Calculated properties

Task: estimate the SG4 result for NiPd<sub>3</sub>Au<sub>3</sub>Al [C222, no. 21] (remark: doubtful: it includes the strain energy of another functional's geometry).
Answer: total energy with respect to the C2/c-ordered phase -7.472 meV per atom